formula	space group	system	method	result
Cd7ZnTe8	F-43m	In on Cd's site	the study of a defect (r2SCAN+rVV10, against HSE06's band edges)	defect formation energy E_f (E_F at midgap, most favorable chemical potentials) -0.04 eV; defect formation energy E_f (most stable site, E_F at mid-gap, growth conditions favoring the defect) -0.04 eV
monoclinic Sr₅CaO₆	C2/m	-	DFT-r2SCAN	mean atomic volume 16.6 Å³ per atom
(0 0 1) orthorhombic LaRhS₃ surface	Pnma	-	DFT-r2SCAN	ionisation energy 4.92 eV
orthorhombic Sc₂Te₃ (scandium sesquitelluride)	Fddd	spin polarization neglected	r2SCAN+rVV10	formation enthalpy -1.44 eV/atom
tetragonal Pt₂CuIn	P4/mmm	-	DFT-r2SCAN	formation enthalpy -0.43 eV/atom
tetragonal Tl₂HgSnTe₄	I-42m	neutral Te vacancy, tellurium chemical potential at its upper limit	r2SCAN+rVV10	E_f 1.03 eV
I-copper(I) tetrathiomolybdate	-	scheme: MBD-FI, parts: layers	HSE06 without dispersion (on r2SCAN+D4's structures)	E_exf (HSE06, no dispersion) -1.3 meV/Å²
rock-salt GaTe	Fm-3m	(311) surface	DFT-r2SCAN	WF 4.98 eV
rhombohedral CdIn₂SnO₆	R3	-	r2SCAN (on a learned potential's structures, which DFT didn't relax again where its forces were small, with any size correction from that potential's own relaxations)	3D percolation barrier for vacancy-mediated O migration 1.19 eV
margarosanite (Ca₂PbSi₃O₉)	-	-	DFT-r2SCAN	magnetic moment 0.00 μB per atom
tetragonal Y₆Ir₅	I4/mmm	-	DFT-r2SCAN	magnetic moment 0.00 μB per atom
(11-20) rhombohedral Ir₃Al₄ surface	R-3m	-	DFT-r2SCAN	WF 4.91 eV
monoclinic Nb₁₈CrGa₁₁	C2	-	DFT-PBEsol	mean atomic volume 16.4 Å³ per atom
CdZnS2	P-4m2	-	DFT-HSE06	computed smallest valence-to-conduction band separation at the same k-point 2.55 eV
(3 1 -1) monoclinic Nb₃WMo₆ surface	P2₁/m	-	DFT-r2SCAN	specific surface energy 2.94 J/m²
rhombohedral MgHfO₃ (magnesium hafnate)	R3c	-	PBE0	computed smallest valence-to-conduction band separation at the same k-point 7.66 eV; crystal density 7.32 g/cm^3; E_compound − E_competing phases 30 meV atom⁻¹